Simulation summary

the Ni-Pd-Au compound Ni2Pd2Au (Pmmn) (superlattice with 2/2 periodicity) was studied in EAM (force field), where its Hill shear modulus equals 39.85 GPa, its Young's modulus E in the Hill approximation equals 110.3 GPa, its ν_VRH equals 0.384, its longitudinal wave speed c_L in a polycrystal equals 4.106 km/s, its polycrystalline shear wave velocity equals 1.780 km/s and its Debye temperature from elastic constants equals 248.8 K.

Within PET-OMat-S (machine-learned potential), the Fe-Co-Ni-Pt compound FeCo2Ni2Pt (Amm2) (superlattice with 1/1 periodicity) is found to have a Debye temperature from elastic constants of 405.6 K.

Zn2TeSe (I-42d) was studied in PET-OMat-S (machine-learned potential), where its cell volume per atom equals 26.5 Å³/atom.

Within r²SCAN, CoMoAs2 (cobalt molybdenum arsenide) (P6_3/mmc) is found to have a cell volume per atom of 14.8 Å³/atom.

Within GGA-PBEsol, KRbCu2C4 (P4/mmm) (2 + 2 superlattice) is found to have an orientationally averaged effective hole mass (harmonic average) of 0.995 m_e.

Within HSE, the Cu-Ru-Al compound CuRuAl2 (P4/mmm) (superlattice with 4/4 periodicity) (remark: doubtful: it includes the strain energy of another functional's geometry) is found to have an enthalpy of formation of -0.56 eV/atom.

Within GGA-PBEsol, Mg4HgCdS2Te3Se (Cm) (superlattice with 1/1 periodicity) is found to have an electron effective mass m* of 0.11 m_e.

Within MACE-MPA-0 (machine-learned potential), the Cr-Ru-Zn-Ga compound CrRu2ZnGa (P4/mmm) (superlattice with 1/1 periodicity) is found to have an enthalpy of formation of -0.06 eV/atom.

Within r²SCAN, InNbO4 (indium niobium oxide) (Cmcm) is found to have a computed bandgap energy of 3.88 eV.

the Ba-Sr-Hg-Sn compound BaSrHgSn (P4/mmm) (superlattice with 1/1 periodicity) was studied in HSE, where its computed bandgap energy equals 0.00 eV.

Within r²SCAN, CdZn2BiSb (cadmium zinc bismuth antimonide) (P-3m1) (superlattice with 2/2 periodicity) is found to have an enthalpy of formation of 0.04 eV/atom.

BiSbNb2O8 (Cm) (superlattice with 2/2 periodicity) was studied in GGA-PBEsol, where its median photon energy of the optical transitions equals 5.454 eV.